We ran r²SCAN+rVV10 on an As atom (in AsH2; bonded to 2 H, and to Si of the surface) of reacted AsH3 (split into AsH2 (on Si) and H (on Si)) on bare Si(100) p(2×2) surface with tilted dimers (coverage 0.85 per nm²) (remark: other products may be lower) and found that its shortest bond length As-H is 1.52 Å, its longest bond length As-H is 1.53 Å, its bond length As-Si (to the surface) is 2.38 Å and its height above the adsorbate-free surface's top heavy atom is 1.9 Å.